amorphous InGaZnO4 of low density (5.24 g/cm³), O atom (bonded to 1 Ga and 3 Zn; 3.69 Å from the defect) at interstitial H (charge -1; as H on metal; nearest metals Ga at 1.5 Å, Ga at 2.8 Å, Zn at 3.0 Å, Ga at 3.1 Å and Zn at 3.7 Å) by LAK on r2SCAN geometries (remark: such values missed their lab check; a learned potential made the glass; usually not the lowest form at this charge) -> ¹⁷O quadrupolar coupling constant C_Q 2.39 MHz